DFT results

Ni5Zn2Ga (space group I4/mmm)
functional: r2SCAN
absorption of a small sphere in water (400 to 700 nm): 23 μm²/μm³
absorption of a small sphere in water (700 to 1350 nm): 3.8 μm²/μm³

YPd3As2 (space group P-3m1)
functional: r2SCAN
absorption of a small sphere in water (400 to 700 nm): 22 μm²/μm³
absorption of a small sphere in water (700 to 1350 nm): 8.3 μm²/μm³

Y2Pt9Sb (space group P4/mmm)
functional: r2SCAN
absorption of a small sphere in water (400 to 700 nm): 9.3 μm²/μm³
absorption of a small sphere in water (700 to 1350 nm): 3.9 μm²/μm³

Ca2Cu3Zn2 (space group C2/m)
functional: r2SCAN
absorption of a small sphere in water (400 to 700 nm): 32 μm²/μm³
absorption of a small sphere in water (700 to 1350 nm): 3.8 μm²/μm³

Ca5LaIn6 (space group Cmmm)
functional: r2SCAN
absorption of a small sphere in water (400 to 700 nm): 20 μm²/μm³
absorption of a small sphere in water (700 to 1350 nm): 6.2 μm²/μm³

ZrTa8Nb2 (space group C2/m)
functional: r2SCAN
absorption of a small sphere in water (400 to 700 nm): 18 μm²/μm³
absorption of a small sphere in water (700 to 1350 nm): 3.5 μm²/μm³

MnFe2Ru (space group F-43m)
functional: r2SCAN
absorption of a small sphere in water (400 to 700 nm): 11 μm²/μm³
absorption of a small sphere in water (700 to 1350 nm): 3.6 μm²/μm³

La3Zn2Ge (space group P-3m1)
functional: r2SCAN
absorption of a small sphere in water (400 to 700 nm): 17 μm²/μm³
absorption of a small sphere in water (700 to 1350 nm): 4.2 μm²/μm³

TmRu2Si2 (space group I4/mmm)
functional: r2SCAN
absorption of a small sphere in water (400 to 700 nm): 18 μm²/μm³
absorption of a small sphere in water (700 to 1350 nm): 8.2 μm²/μm³

CuInZrTe2Se (space group Cmcm)
functional: r2SCAN+rVV10
absorption of a small sphere in water (400 to 700 nm): 11 μm²/μm³
absorption of a small sphere in water (700 to 1350 nm): 2.5 μm²/μm³

Sc4RuPd2Sn (space group R-3m)
functional: r2SCAN
absorption of a small sphere in water (400 to 700 nm): 19 μm²/μm³
absorption of a small sphere in water (700 to 1350 nm): 8.5 μm²/μm³

MgHf2ZrN4 (space group Imma)
functional: r2SCAN
absorption of a small sphere in water (400 to 700 nm): 39 μm²/μm³
absorption of a small sphere in water (700 to 1350 nm): 8.4 μm²/μm³

Sr2Pd4BiSb3 (space group P-4m2)
functional: r2SCAN
absorption of a small sphere in water (400 to 700 nm): 30 μm²/μm³
absorption of a small sphere in water (700 to 1350 nm): 5.9 μm²/μm³

La2RhGe3 (space group P6/mmm)
functional: r2SCAN
absorption of a small sphere in water (400 to 700 nm): 15 μm²/μm³
absorption of a small sphere in water (700 to 1350 nm): 5.4 μm²/μm³

Ag9Ga2Sn (space group P4/mmm)
functional: r2SCAN
absorption of a small sphere in water (400 to 700 nm): 24 μm²/μm³
absorption of a small sphere in water (700 to 1350 nm): 1.3 μm²/μm³

Sc3Ag2Al7 (space group R-3m)
functional: r2SCAN
absorption of a small sphere in water (400 to 700 nm): 12 μm²/μm³
absorption of a small sphere in water (700 to 1350 nm): 4.0 μm²/μm³